DFT results

DFT-r2SCAN run on rhombohedral bismuth magnesium indium oxide BiMg2InO6 in #146 finished: ρ_calc = 6.61 g/cc, E_hull (compound itself excluded from the hull) = -4 meV/atom, E_coh = 4.51 eV atom⁻¹
r²SCAN+rVV10 run on trigonal Ba2LaN2Br in #164 finished: ρ_calc = 5.88 g/cc, E_hull (compound itself excluded from the hull) = 44 meV/atom, E_coh = 4.78 eV atom⁻¹
DFT-r2SCAN run on tetragonal WO3 in #129 finished: ρ_calc = 6.90 g/cc, E_hull (compound itself excluded from the hull) = 10 meV/atom, E_coh = 6.43 eV atom⁻¹ [experimental value: WO3 (P21/c): density 7.16 g/cm³, cohesive energy 2439.8 kJ/mol (atomisation enthalpy at 298 K)]
DFT-r2SCAN run on W2ReC3 in P-6m2 finished: ρ_calc = 15.92 g/cc, E_hull (compound itself excluded from the hull) = 66 meV/atom, E_coh = 7.79 eV atom⁻¹, electronic DOS g(EF) = 0.21 per eV per atom
DFT-r2SCAN run on hexagonal HoMgPt intermetallic in #189 finished: ρ_calc = 10.22 g/cc, E_hull (compound itself excluded from the hull) = 10 meV/atom, electronic DOS g(EF) = 0.73 per eV per atom
r²SCAN+rVV10 run on tetragonal mercury thorium telluride HgTh6Te5 in #123, no spin finished: ρ_calc = 10.92 g/cc, E_coh = 5.38 eV atom⁻¹, electronic DOS g(EF) = 0.51 per eV per atom
DFT-r2SCAN run on monoclinic Sr2BeSi2O7 in #15 finished: ρ_calc = 3.93 g/cc, E_hull (compound itself excluded from the hull) = 5 meV/atom, E_coh = 6.27 eV atom⁻¹
DFT-r2SCAN run on YPaC2 in I41/amd finished: ρ_calc = 8.57 g/cc, E_hull (compound itself excluded from the hull) = -45 meV/atom, E_coh = 7.01 eV atom⁻¹, electronic DOS g(EF) = 0.13 per eV per atom
DFT-r2SCAN run on trigonal aluminum tungsten oxide Al5WO9 in #147 finished: ρ_calc = 5.77 g/cc, E_hull (compound itself excluded from the hull) = 61 meV/atom, E_coh = 6.45 eV atom⁻¹
DFT-r2SCAN run on hexagonal tantalum rhenium cobalt silicide Ta3Re2CoSi3 in #189 finished: ρ_calc = 13.57 g/cc, E_coh = 6.93 eV atom⁻¹, electronic DOS g(EF) = 0.316 per eV per atom
HSEsol run on monoclinic Ca3CdZrTi3O12 in #3 finished: ρ_calc = 4.84 g/cc, E_hull (compound itself excluded from the hull) = 35 meV/atom
DFT-r2SCAN run on ZrNb3V8B8C4 in Cmmm finished: ρ_calc = 6.28 g/cc, E_hull (compound itself excluded from the hull) = 64 meV/atom, E_coh = 6.73 eV atom⁻¹, electronic DOS g(EF) = 0.50 per eV per atom
DFT-r2SCAN run on TaRe2Si in Fm-3m finished: ρ_calc = 16.40 g/cc, E_hull (compound itself excluded from the hull) = 161 meV/atom, E_coh = 7.19 eV atom⁻¹, electronic DOS g(EF) = 0.38 per eV per atom
DFT-r2SCAN run on monoclinic zirconium zinc oxide Zr4Zn2O in #12 finished: ρ_calc = 6.92 g/cc, E_hull (compound itself excluded from the hull) = 26 meV/atom, E_coh = 5.10 eV atom⁻¹, electronic DOS g(EF) = 0.87 per eV per atom
DFT-r2SCAN run on V5CuB6 in Amm2 finished: ρ_calc = 5.95 g/cc, E_hull (compound itself excluded from the hull) = 87 meV/atom, E_coh = 6.10 eV atom⁻¹, electronic DOS g(EF) = 0.49 per eV per atom
DFT-PBEsol run on tetragonal hafnium nickel silicide HfNi2Si2 in #139 finished: ρ_calc = 8.83 g/cc, electronic DOS g(EF) = 0.49 per eV per atom
DFT-r2SCAN run on trigonal calcium bismuth antimonide Ca4BiSb3 in #156 finished: ρ_calc = 4.65 g/cc, E_hull (compound itself excluded from the hull) = 1 meV/atom, E_coh = 3.34 eV atom⁻¹, electronic DOS g(EF) = 0.01 per eV per atom
DFT-r2SCAN run on tetragonal scandium titanium copper oxide Sc2Ti2Cu2O in #139 finished: ρ_calc = 5.05 g/cc, E_hull (compound itself excluded from the hull) = 62 meV/atom, E_coh = 5.01 eV atom⁻¹, electronic DOS g(EF) = 0.22 per eV per atom
r²SCAN+rVV10 run on w-BN finished: ρ_calc = 3.50 g/cc, E_hull (compound itself excluded from the hull) = 55 meV/atom, E_coh = 6.88 eV atom⁻¹ [experimental value: density 3.47 g/cm³ (wurtzite, calculated from X-ray data); BN (phase not stated): cohesive energy 1286.9 kJ/mol (atomization enthalpy at 298 K)]
DFT-r2SCAN run on cubic Hf3In intermetallic in #221 finished: ρ_calc = 12.56 g/cc, E_hull (compound itself excluded from the hull) = -19 meV/atom, E_coh = 5.56 eV atom⁻¹, electronic DOS g(EF) = 0.74 per eV per atom
DFT-r2SCAN run on hexagonal hafnium zinc boride Hf5ZnB8 in #187 finished: ρ_calc = 10.99 g/cc, E_hull (compound itself excluded from the hull) = 36 meV/atom, E_coh = 6.83 eV atom⁻¹, electronic DOS g(EF) = 0.17 per eV per atom
DFT-r2SCAN run on orthorhombic zirconium telluride Zr9Te8 in #44 finished: ρ_calc = 7.36 g/cc, E_hull (compound itself excluded from the hull) = 62 meV/atom, E_coh = 5.02 eV atom⁻¹, electronic DOS g(EF) = 0.17 per eV per atom
DFT-r2SCAN run on tetragonal protactinium tin oxide Pa2SnO2 in #139 finished: ρ_calc = 10.57 g/cc, E_hull (compound itself excluded from the hull) = -11 meV/atom, E_coh = 6.77 eV atom⁻¹, electronic DOS g(EF) = 0.68 per eV per atom
DFT-r2SCAN run on YCoSi in Pnma finished: ρ_calc = 5.80 g/cc, E_hull (compound itself excluded from the hull) = 51 meV/atom, E_coh = 5.17 eV atom⁻¹, electronic DOS g(EF) = 0.70 per eV per atom